Within r2SCAN, the (001) surface of orthorhombic Ba2La2Co4O11 [#47] (terminated by 2 O over Ba, from the bulk band edges) is found to have an electron affinity of 2.55 eV. Within HSE06, the (110) surface of monoclinic BaBi2F8 [#12] (terminated by F over BiF, from the bulk band edges) is found to have an electron affinity of 1.87 eV. Within r2SCAN, the (0001) surface of trigonal AgSbTeO6 [#163] (terminated by half a layer of Ag over 3 O, from the bulk band edges) is found to have an electron affinity of 5.14 eV. The (10-10) surface of trigonal Zn4CoO5 [#156] (terminated by Zn5O5 over Zn3Co2O5, from the bulk band edges) was studied in r²SCAN+U, where its electron affinity equals 4.85 eV. Within HSE06, the (100) surface of cubic ordered CdTe0.75Se0.25 [#215] (terminated by half a layer of Cd over 2 Te, from the bulk band edges) is found to have an electron affinity of 4.13 eV. The (010) surface of orthorhombic Mg2CdZn2Se5 [#44] (terminated by CdSe over ZnSe, from the bulk band edges) was studied in HSE06, where its electron affinity equals 3.90 eV. The (010) surface of wurtzite-stannite Cu2ZnSnS4 (terminated by 2 S over 2 Cu, from the bulk band edges) was studied in HSE06, where its electron affinity equals 4.46 eV. Within HSE06, the (001) surface of YAP (YAlO3) (terminated by 2 O over O, from the bulk band edges) is found to have an electron affinity of 0.16 eV.